Computed values

monoclinic HfO2, pair made of an Y-for-Hf substitution and a Zr-for-Hf substitution, charge -1 by DFT-r2SCAN (remark: such values missed their lab check) → initial-state O 1s core-level shift (CLS, binding-energy scale) from pristine bulk for one atom in the shell 3.0 Å from the defect center, higher in value of the shell's 2 site classes -0.22 eV, initial-state shift in O 1s core-electron binding energy (ΔCEBE) from its perfect-crystal value, for a single atom 3.3 Å from the defect center -0.43 eV, initial-state ΔE_B(O 1s), defective minus perfect crystal, for a single atom 3.8 Å from the defect centre (lower signed value of 2 site types there) -0.39 eV, initial-state O 1s core-level shift (CLS, binding-energy scale) from pristine bulk for one atom in the shell 3.8 Å from the defect center, higher in value of the shell's 2 site classes -0.17 eV, initial-state shift in O 1s core-electron binding energy (ΔCEBE) from its perfect-crystal value, for a single atom 4.1 Å from the defect center -0.17 eV, initial-state chemical shift of the O 1s binding energy with respect to the defect-free host, averaged over 2 atoms located 4.2 Å from the center of the defect -0.31 eV